Computed values

According to DFT-r2SCAN, the (100) facet of tetragonal Pd3Ag [I4/mmm, no. 139] (3.9 Å film) has a density of states within about 0.2 eV of the Fermi level of 1.272 states/eV per atom. At the DFT-PBE level, TiPtSi2 [P21/m] shows a density of states within about 0.2 eV of the Fermi level of 0.322 states/eV per atom. According to PBE0@PBE, a 2D sheet of monoclinic ordered InSe0.5S0.5 [Cm, no. 8] (1 layer) has a theoretical band gap of 3.14 eV. According to DFT-r2SCAN, triclinic Li8BC7 [P-1, no. 2] (middle pair) has a theoretical widest gap near the Fermi level of 2.560 eV and a theoretical gap between filled and empty levels of 2.560 eV. At the DFT-PBEsol level, the (11-20) facet of rhombohedral AlCu [R-3m, no. 166] (8.3 Å film) (remark: doubtful: it includes the strain energy of another functional's geometry) shows a surface energy of 1.37 J/m2. At the DFT-PBE level, monoclinic ordered In0.8Al0.2P0.2As0.8 [Cm, no. 8] shows a theoretical gap between filled and empty levels of 0.000 eV. At the DFT-PBE level, the (100) facet of tetragonal Sr2HfRuO6 [I4/m, no. 87] (8.5 Å film) shows an ionization energy of 4.27 eV. According to PW91, the (100) facet of monoclinic Au3CuSn4 [C2/m, no. 12] (16.5 Å film) has a density of states within about 0.2 eV of the Fermi level of 0.460 states/eV per atom. According to PET-OMAD-S+D3(BJ) (machine-learned potential), a sheet of Sb4S3Te3 [Cm] (2 layers) has a cleavage energy of 0.69 J/m2. At the DFT-PBE level, the (11-20) facet of trigonal ordered In0.25Ga0.25Al0.5N [P3m1, no. 156] (4.9 Å film) shows a mean distance to the nearest neighbour of 1.891 Å, a distance between the film's outermost nuclei of 3.697 Å and a shortest distance between two atoms of 1.794 Å. At the DFT-r2SCAN level, the (11-20) facet of rhombohedral ordered In0.5Al0.5P0.5Sb0.5 [R3m, no. 160] (10.5 Å film) shows a theoretical band gap of 0.54 eV. According to DFT (LDA), a Zn_In center (site 2 of 2) in rhombohedral ordered In0.5Ga0.5As0.25Sb0.75 [R3m, no. 160] (1 in 8) has a density of states within about 0.4 eV of the Fermi level of 0.127 states/eV per atom. According to revPBE, the (110) facet of c-BP (8.0 Å film) (remark: doubtful: it includes the strain energy of another functional's geometry) has a surface energy of 1.84 J/m2. According to DFT-PBE, trigonal In2AlPSb2 [P3m1, no. 156] (remark: doubtful: it includes the strain energy of another functional's geometry) has an energy of formation of -0.11 eV/atom. According to DFT-PBE, tetragonal WSiC2 [P-4m2, no. 115] has a density of states within about 0.4 eV of the Fermi level of 0.628 states/eV per atom. At the DFT-PBE level, the (100) facet of tetragonal PtAl2 [I4/mcm, no. 140] (6.1 Å film) shows a mean distance to the nearest neighbour of 2.500 Å, a distance between the film's outermost nuclei of 4.505 Å and a shortest distance between two atoms of 2.500 Å.